First-principles data

Gd<sub>3</sub>InO<sub>6</sub> (No. 148)
functional: r2SCAN (on a learned potential's structures, which DFT didn't relax again where its forces were small, with any size correction from that potential's own relaxations)
remark: here with no correction for the supercell's size
migration barrier for O by vacancies along the easiest path: 0.76 eV